Simulation summary

According to DFT (PBEsol), HfLaNO₂ [Imma] (at 2.5 GPa) has an enthalpy relative to the Pmma structure of -79.04 meV/atom. According to LAK, NaHg [Pmma] (at 4 GPa, started as Cmcm) (remark: doubtful: it includes the strain energy of another functional's geometry) has an enthalpy relative to the Pmma structure of -5.930 meV/atom.